Calculated properties

| Formula | Case | Functional | Remark | Result |
|---|---|---|---|---|
| the reaction SiHOH* → SiOH* + H* on Mo(321) | - | harmonic transition-state theory on rev-vdW-DF2 | this method missed its lab check on barriers | log10(k_1/s⁻¹), forward step, T = 200 °C 13.0; log10(k_1/s⁻¹), forward step, T = 300 °C 13.1; log10(k_1/s⁻¹), forward step, T = 400 °C 13.1; 300 °C reverse rate constant per site at unit coverages, log10(k/s⁻¹) 9.1 |
| RhH(PF3)_ad → Rh(PF3)_ad + H_ad on RhSi(011) (MnP-type, Si-terminated, axes b < a < c) | - | harmonic transition-state theory on RPBE//rev-vdW-DF2 | - | log10(k_1/s⁻¹), forward step, T = 200 °C 6.0; log10(k_1/s⁻¹), forward step, T = 300 °C 7.3; log10(k_1/s⁻¹), forward step, T = 400 °C 8.2; 300 °C reverse rate constant per site at unit coverages, log10(k/s⁻¹) 8.7 |
| the reaction Ni(Me-amd)2* → Ni(CH3NC(CH3)NCH2)(Me-amd)* + H* on Al/Ni-terminated NiAl(110) | Me-amd: N,N'-dimethylacetamidinate | harmonic transition-state theory on rev-vdW-DF2 | this method missed its lab check on barriers | log10(k_1/s⁻¹), forward step, T = 200 °C 1.9; log10(k_1/s⁻¹), forward step, T = 300 °C 3.7; log10(k_1/s⁻¹), forward step, T = 400 °C 5.0; 300 °C reverse rate constant per site at unit coverages, log10(k/s⁻¹) 6.4; log10 of the reactive sticking coefficient at 300 °C 0.0 |
| surface reaction cyclo[CCH2CH2CHCHCHCH2CH](ads) → cyclo[CCCH2CH2CHCHCHCH2](ads) + H(ads) on Rh(211) | - | harmonic transition-state theory on optB88-vdW//rev-vdW-DF2 | the same calculation in rev-vdW-DF2 missed its lab check on barriers | log10(k_1/s⁻¹), forward step, T = 200 °C 9.1; log10(k_1/s⁻¹), forward step, T = 300 °C 9.8; log10(k_1/s⁻¹), forward step, T = 400 °C 10.3; 300 °C reverse rate constant per site at unit coverages, log10(k/s⁻¹) 4.2 |